DFT results

Cu1 Mo2 Nb1 Se6 in Pm | r2SCAN+rVV10 | E_form: -0.7 eV per atom